1. a-InGaO (In:Ga = 1:1), O atom (bonded to 2 In and 1 Ga at 1.87 to 2.11 Å), melt-quench model no. 4, without defects: r²SCAN (remark: such values missed their lab check; a learned potential made the glass) quadrupole coupling C_Q of ¹⁷O 6.43 MHz, field-gradient asymmetry η 0.32
2. Si-Si bond cleavage in Si(OH)3-SiH3 (a cluster model of silicon) by F⁻ in aqueous solution, extra explicit waters: 4, etchant: 1 M, mechanism: associative: ωB97M-V/C-PCM//B3LYP-D4 (remark: this method missed its lab check) Gibbs energy of the reactant complex relative to the separated reactants (25 °C) 2.1 kJ/mol, Gibbs energy of the first transition state relative to the separated reactants (Si-F forms, 25 °C) 32.3 kJ/mol, Gibbs energy of the first intermediate relative to the separated reactants (adduct, 25 °C) 16.2 kJ/mol, Gibbs energy of the second transition state relative to the separated reactants (Si-Si breaks, 25 °C) 34.3 kJ/mol, Gibbs energy of the second intermediate relative to the separated reactants (with the bond broken and a new group on the center, 25 °C) 6.1 kJ/mol, Gibbs energy of the third transition state relative to the separated reactants (H transfer, 25 °C) 8.1 kJ/mol